Simulation summary

Formula & Space group & System & Method & Remark & Result \\
\hline
scrutinyite-type SnO2 & - & +3.6% shear strain between [010] and [100] & rigid-ion Morse (force field) & - & energy relative to the unstrained structure 6.516 meV/atom; shear stress σs 4.874 GPa \\
Zn3CdIn2P2N8 & P1 & - & SG4 & - & calculated band-gap energy 1.06 eV \\
Ag2HgSiSTe3 & Cm & - & LDA & without LO-TO splitting & top zone-centre optical mode 479 1/cm \\
In3GaAs3P & R3m & - & SG4 & - & mean atomic volume 26.0 Å^3/atom \\